Calculated properties

[r2SCAN meta-GGA] K4 O12 Ra1 U3 (R3̄m, #166): ⟨q_Bader⟩(K) = 0.87 e, ⟨q_Bader⟩(Ra) = 1.66 e, ⟨q_Bader⟩(U) = 2.97 e, ⟨q_Bader⟩(O) = -1.17 e